DFT results

Crystal & Symmetry & Functional & B_0 [GPa] \\
\hline
In3GaAs2Sb2 & R3m & vdW-DF-cx & 48 \\
trigonal Ga4PAs2Sb & P3m1 & PBEsol & 66 \\
Pb6ZnTe7 & R-3m & GFN1-xTB (tight binding) & 83 \\
monoclinic PdPt3Si4 & Pm & LDA & 197 \\